First-principles data

orthorhombic La2PdSn4 in Amm2, orthorhombic was studied in r2SCAN meta-GGA, where its shear modulus equals 33.5 GPa, its E-modulus equals 85.6 GPa, its Poisson coefficient equals 0.28, its density equals 7.43 g/cm^3, its B equals 64.6 GPa and its A^U equals 0.54.